First-principles data

DFT (r2SCAN) gives ScY₂ [#8] a C46 of -0.8 GPa.